Calculated properties

formula	symmetry	functional	volume per atom [A^3/atom]
BeMn2	I4/mcm	r²SCAN	12